Calculated properties

Calculations on the (100) surface of KBH4 (P42/nmc) (11.6 Å film) with LAK yield an EA of 0.80 eV.